Computed values

bare TiN(100) surface, tricarbonyl(trimethylenemethane)ruthenium adsorbed on a full inhibitor layer of pivalic acid (bound by tBuCOOH → C5H9O2* + ½ H2; 3.9 per nm²), less one molecule per cell,, in-plane cell area 1.78 nm²
functional: r²SCAN+rVV10
smallest adsorbate–inhibitor H–H separation: 2.16 Å
z(Ru, precursor) − z(top heavy atom, undisturbed layer): 2.4 Å
sum of the Bader net atomic charges over the adsorbed molecule: -0.02 e

the gas-phase protolysis CuI + HCOOH → Cu(HCOO) + HI
functional: collision-limit rate theory on ωB97M-V//ωB97X-D3(BJ)
remark: this method missed its lab check on rates; no saddle was found, and the real rate may be far lower
log10 of an upper bound on the fraction of collisions that lead to reaction at 100 °C in the high-pressure limit: -12.2
log10 of an upper bound on the fraction of collisions that lead to reaction at 200 °C in the high-pressure limit: -9.7
log10 of an upper bound on the fraction of collisions that lead to reaction at 300 °C in the high-pressure limit: -8.1
log10 of an upper bound on the fraction of collisions that lead to reaction at 400 °C in the high-pressure limit: -7.0

β-Si3N4 (P63/m), B on Si's site next to P on Si's site, charge 0, C1 symmetry
functional: PBEsol at r²SCAN's lattice
mean P–N distance (defect P to 4 N neighbours): 1.668 Å
mean B–N distance (defect B to 3 N neighbours): 1.584 Å

Co(CO)$_{3}$(NO)/Si(100)-(2×1)-H (one H bonded to each dimer atom), intact molecule, surface coverage 0.85 nm^-2
functional: r²SCAN+rVV10
remark: at best metastable, as a reacted form is lower in r2SCAN+rVV10
E$_{def}$,surf: 0.01 eV
E$_{def}$(adsorbate): 0.01 eV
interaction energy (E$_{int}$) of the distorted fragments, adsorbate and surface: -0.34 eV
nonlocal dispersion contribution to the adsorption energy: -0.28 eV

a 4-atom Ir cluster on Co(0001), lowest form found, unreacted with the surface
functional: r²SCAN+rVV10
remark: this method missed its lab check; a larger cell may hold a lower, longer shape; rests on an intact structure that is metastable against reacting with the surface
average adatom–adatom binding energy per atom of the cluster, isolated-adatom reference (positive = attractive): 0.47 eV
detachment energy of one atom to an isolated adatom: 1.00 eV
formation energy per atom relative to the bulk metal: 1.25 eV
E$_{b}$ = (E$_{slab}$ + n E$_{atom}$ − E$_{cluster}$/slab)/n: 6.32 eV
binding energy relative to separate adsorbed clusters of 2 and 2 atoms (positive if bound): 1.37 eV

monoclinic HfO$_{2}$, N$_\text{O}$–V$_\text{O}$, charge state -1, at the O site coordinated by 4 Hf at 2.14–2.25 Å
functional: r2SCAN
remark: such values missed their lab check
initial-state ΔE$_{B}$(O 1s), defective minus perfect crystal, for a single atom 2.8 Å from the defect centre (lower signed value of 2 site types there): -0.39 eV
initial-state O 1s core-level shift (CLS, binding-energy scale) from pristine bulk for one atom in the shell 2.8 Å from the defect center, higher in value of the shell's 2 site classes: -0.17 eV
initial-state ΔBE(O 1s) vs. defect-free crystal (single atom at r = 2.9 Å from defect center): -0.14 eV
initial-state ΔE$_{B}$(O 1s), defective minus perfect crystal, for a single atom 3.0 Å from the defect centre (lower signed value of 2 site types there): -0.22 eV
initial-state O 1s core-level shift (CLS, binding-energy scale) from pristine bulk for one atom in the shell 3.0 Å from the defect center, higher in value of the shell's 2 site classes: -0.07 eV
initial-state ΔBE(O 1s) vs. defect-free crystal (single atom at r = 3.1 Å from defect center): -0.25 eV

tetragonal LuZnSn$_{2}$ (#129), r²SCAN geometry
functional: r²SCAN + spin-orbit coupling + Boltzmann transport with a constant relaxation time
remark: the same calculation in r2SCAN missed its lab check on Hall coefficients for a constant mean free path
295 K ordinary Hall coeff. (low field, B along a, − for electrons, + for holes): -0.125 ×10⁻¹⁰ m³/C
initial slope dρ_H/dB of the ordinary Hall resistivity at 295 K for B ∥ c (negative if electron-like): 0.301 ×10⁻¹⁰ m³/C
orientationally averaged weak-field ordinary Hall coefficient at 295 K: 0.017 ×10⁻¹⁰ m³/C

dual cation-doped m-Hf$_{0.5}$Zr$_{0.5}$O$_{2}$ (P21/c) with Y on 6.25% and Gd on 6.25% of cation sites and charge-compensating vacancies on 3.12% of O sites, relaxed lattice parameters and positions (zero stress), one Hf$_{14}$Zr$_{14}$Y$_{2}$Gd$_{2}$O$_{62}$ SQS, no configurational averaging
functional: r²SCAN+rVV10
density (ρ): 7.713 g/cm^3
effective polar-mode frequency: 336 cm-1

α-GaN, P$_\text{N}$–F$_\text{i}$, charge +1, atom: Ga with 4 N at 1.89 to 2.42 Å and 1 F at 1.94 Å, 1.9 Å from the defect
functional: r2SCAN
net Bader charge on Ga in the ground state: 1.67 e
shift in the QTAIM atomic charge of Ga from its value in the defect-free crystal: 0.06 e

Hf$_{0.5}$Zr$_{0.5}$O$_{2}$ in the antipolar Pbca structure with a cation-site Sn doping level of 12.5%, relaxed lattice parameters and positions (zero stress), one Hf$_{14}$Zr$_{14}$Sn$_{4}$O$_{64}$ SQS, no configurational averaging
functional: r²SCAN+rVV10
crystal volume per cation-sublattice site: 33.18 Å^3

Ge(GeH$_{3}$)(SiH$_{3}$)(OH)-GeH$_{3}$/OH⁻ etch reaction (SiGe cluster model, Ge-Ge bond breaking, aqueous), 3 additional explicit water molecules, 1 M etchant, associative mechanism
functional: LC-ωPBE-D3(BJ)/SMD//B3LYP-D4
remark: this method missed its lab check
product-complex free energy at 25 °C, referenced to the free reactants: 21.6 kJ/mol

gas-phase oxidative addition of HCl to MoI$_{4}$ to form MoHClI$_{4}$
functional: transition-state theory with Eckart tunneling on CCSD(T)//ωB97X-D3(BJ)
remark: the same calculation in ωB97M-V missed its lab check on rates; needs a change of spin, so may be far slower; may be far slower at low pressure; a path in another spin may be far faster; its basis overbinds saddles with such heavy atoms, so the barrier is probably too low
base-10 logarithm of the bimolecular rate constant in cm³ molecule⁻¹ s⁻¹ for the singlet path at 100 °C in the high-pressure limit: -29.4
base-10 logarithm of the bimolecular rate constant in cm³ molecule⁻¹ s⁻¹ for the singlet path at 200 °C in the high-pressure limit: -25.9
base-10 logarithm of the bimolecular rate constant in cm³ molecule⁻¹ s⁻¹ for the singlet path at 300 °C in the high-pressure limit: -23.6
base-10 logarithm of the bimolecular rate constant in cm³ molecule⁻¹ s⁻¹ for the singlet path at 400 °C in the high-pressure limit: -22.0

low-density non-crystalline InGaZnO$_{4}$ (mass density 5.53 g/cm³), O atom (neighbours In at 2.03 Å (which has 5 O), In at 2.09 Å (6 O), In at 2.16 Å (4 O); 3.35 Å from the defect) at an O vacancy (charge 0; the missing O was bonded to 3 In and 1 Ga; nearest metals In at 1.7 Å, Ga at 1.8 Å, In at 2.4 Å, In at 2.6 Å and Zn at 3.3 Å)
functional: r2SCAN
remark: such values missed their lab check; a learned potential made the glass; the sign means little, as η is near 1
¹⁷O C_Q: 5.04 MHz
asymmetry parameter η of the electric field gradient tensor: 0.97

gas-phase dissociation TiPhCl3⁻ → TiPhCl2⁻ + Cl
functional: ωB97M-V//ωB97X-D3(BJ)
remark: not checked against measurements
dissociation energy at 0 K: 4.76 eV

indium zinc oxide (amorphous, 5 In per 1 Zn), O atom (bonded to 3 In and 1 Zn; 3.75 Å from the defect) at interstitial H (charge +1; as a hydroxyl; nearest metals Zn at 2.2 Å, In at 2.5 Å, In at 2.5 Å, Zn at 2.7 Å and In at 2.8 Å)
functional: HSE06 on r²SCAN geometries
remark: such values missed their lab check; a learned potential made the glass
¹⁷O C_Q: 1.84 MHz

Ru (P63/mmc), in biaxial tension in (10-10), equal strains in the plane, free along its normal
functional: r2SCAN
out-of-plane strain at 0.8% biaxial strain: -0.5 %
out-of-plane strain at 2% biaxial strain: -1.2 %
out-of-plane strain at 4% biaxial strain: -2.3 %

single silver adatom on Ag(111) under a 1.5% biaxial compressive strain
functional: r²SCAN+rVV10
shortest distance to an Ag atom at the most stable adsorption site: 2.71 Å
vertical adatom height in the most favourable adsorption site, referenced to the clean surface's outermost atom: 2.11 Å
atoms-in-molecules (AIM) charge at the lowest-energy site: 0.03 e
unsigned Hirshfeld spin moment of the adatom in its ground-state adsorption site: 0.00 μB
ΔE(hcp − fcc): 0.004 eV

α-Al$_{2}$O$_{3}$, Cu$_\text{i}$ defect, spin-1 center in the +3 charge state, symmetry close to S$_{6}$
functional: DD-PBE0 on HSE06 geometries
total net spin on aluminum atoms: -0.01 electrons
total net spin on copper atoms: 1.04 electrons
total net spin on oxygen atoms: 0.97 electrons

splitting of the silicon model compound Si(SiH$_{3}$)$_{2}$(OH)-SiH$_{3}$ at the Si-Si bond by the HF$_{2}$⁻ anion in water, 4 additional explicit water molecules, 1 M etchant, associative mechanism
functional: PBE0-D3(BJ)/SMD//B3LYP-D4
remark: this method missed its lab check
effective activation Gibbs energy at 25 °C (maximum rise above the lowest preceding minimum, reactants included): 76.5 kJ/mol
log10 of the reaction rate per bond in 1/s from the Eyring equation at 25 °C with 1 M etchant: -0.6

pseudomorphic Fe on O-terminated TiN(111) (1 ML O at the next N positions)
functional: PBEsol
remark: the same calculation in r2SCAN+rVV10 missed its lab check on wetting; an idealized termination
energy per atom to add ML 1, referenced to strain-free bulk metal (negative if wetting): 2.04 eV
film growth energy per atom for monolayer 2, referenced to the relaxed bulk metal: 0.01 eV
film growth energy per atom for monolayer 3, referenced to the relaxed bulk metal: 0.85 eV
formation energy of the first monolayer per unit area, from the bulk metal and the bare substrate: 4.22 J/m^2
−E$_{ads}$ per atom for the first monolayer, relative to free atoms (positive = bound): 3.62 eV

NbBr$_{5}$ + SiH$_{3}$N(CH$_{3}$)$_{2}$ → Nb(N(CH$_{3}$)$_{2}$)Br$_{4}$ + SiH$_{3}$Br (ligand exchange, gas phase)
functional: ωB97X-D3(BJ)
molar activation entropy from infinitely separated reactants along the singlet reaction path at 1 bar and 298 K: -209.1 J/(mol K)
ΔE$_{ZPE}$ (singlet TS minus separated reactants): 9.1 kJ/mol

aqueous Si-O scission with F⁻ as the etching species (Si(OSiH$_{3}$)$_{2}$Cl-OSiH$_{3}$ cluster for SiO$_{2}$), 3 additional explicit water molecules, 1 M etchant, associative mechanism
functional: PBE0-D3(BJ)/SMD//B3LYP-D4
remark: this method missed its lab check; the change with temperature is unreliable; a lower path may exist
log10 of the reaction rate per bond in 1/s from the Eyring equation at 80 °C with 1 M etchant: -2.8

wurtzite AlN, Pt$_\text{Al}$ defect, off-centre Pt configuration, q = -3, n$_{def}$ = 1 × 10^20 cm^-3, phonon–electron scattering omitted, directional avg.
functional: r²SCAN + T-matrix and Boltzmann transport
remark: this method missed its lab check on dopants that give free carriers; the defect's scattering is probably a little low
lattice thermal conductivity κ$_{L}$ at room temperature for a boundary mean free path of 20 nm: 23.9 W m⁻¹ K⁻¹
lattice thermal conductivity κ$_{L}$ at room temperature for a boundary mean free path of 100 nm: 42.4 W m⁻¹ K⁻¹
lattice thermal conductivity κ$_{L}$ at room temperature for a boundary mean free path of 1000 nm: 56.8 W m⁻¹ K⁻¹

Ge replacing Zn near the interface of an amorphous HfO$_{2}$ layer on amorphous InGaZn$_{4}$O$_{7}$, within non-crystalline InGaZn$_{4}$O$_{7}$, 2.3 Å from interface no. 1
functional: TASK
remark: one site in one model; shallow levels aren't counted
stable defect charge from VBM to CBM of amorphous InGaZn$_{4}$O$_{7}$: 2 e